Task: estimate the r2SCAN on HSE06 geometries result for the Ca_Ga–F_N pair in wurtzite gallium mononitride (P6₃mc, No. 186) (charge 0, spin 1/2, about C1 symmetry, nucleus: Ca with 1 F at 2.18 Å and 3 N at 2.21 to 2.24 Å, part of the defect, 3.12 Å from the atom with the most spin) (remark: this charge is never the stable one).
Answer: quadrupole coupling eQVzz/h of ⁴³Ca -1.83 MHz and net spin on the atom (in its Voronoi cell) 0.071 electrons